At the Stillinger-Weber (force field) level, wurtzite CdTe in P63mc (+1.2% shear strain between [11-20] and [1-100]) shows an energy relative to the unstrained cell of 0.240 meV/atom and a shear stress of 0.184 GPa.